DFT results

Task: estimate the derived from harmonic phonons (r2SCAN+U, with PBE+U's Born charges) result for O3-lithium chromite.
Answer: harmonic volumetric heat capacity at 298 K (r2SCAN+U) 3.46 MJ/(m³·K)

Q: What does derived from harmonic phonons (r2SCAN+U, with PBE+U's Born charges) give for LiNiF3 in Imm2?
A: The harmonic volumetric heat capacity at 298 K (r2SCAN+U) is 3.28 MJ/(m³·K).

Task: estimate the derived from harmonic phonons (r2SCAN+U, with PBEsol+U's Born charges) result for rutile-type manganous fluoride.
Answer: harmonic volumetric heat capacity at 298 K (r2SCAN+U) 2.76 MJ/(m³·K)

Q: What does r2SCAN+U give for Li4WO5 in Cm?
A: The harmonic volumetric heat capacity at 298 K (r2SCAN+U) is 3.50 MJ/(m³·K).

Q: What does derived from harmonic phonons (r2SCAN+U, with PBE+U's Born charges) give for CrMoF6 in R-3, no. 148?
A: The harmonic volumetric heat capacity at 298 K (r2SCAN+U) is 2.60 MJ/(m³·K).

Task: estimate the derived from harmonic phonons (r2SCAN+U, with PBE+U's Born charges) result for CrF3 (chromic fluoride) in R-3c, no. 167.
Answer: harmonic volumetric heat capacity at 298 K (r2SCAN+U) 2.81 MJ/(m³·K)

Task: estimate the r2SCAN+U result for spinel zinc cobaltite.
Answer: harmonic volumetric heat capacity at 298 K (r2SCAN+U) 3.00 MJ/(m³·K)